According to mBEEF, ordered Si0.5Ge0.5O2 [C2/c, no. 15] (remark: doubtful: it includes the strain energy of another functional's geometry) has a ΔE_mix vs. C2/c SiO2 and C2/c GeO2 of 12.65 meV per atom.